Simulation summary

Q: What does r²SCAN give for Nb2Rh2InBi (space group I-42d)?
A: The nearest neighbours (Nb–Rh) is 2.66 Å, the nearest neighbours (Rh–In) is 2.69 Å and the nearest neighbours (Rh–Bi) is 2.70 Å.

Task: estimate the r²SCAN result for monoclinic Er10Ru10C19 (space group Cm).
Answer: nearest neighbours (C–C) 1.36 Å, nearest neighbours (Ru–C) 2.07 Å and nearest neighbours (Er–C) 2.51 Å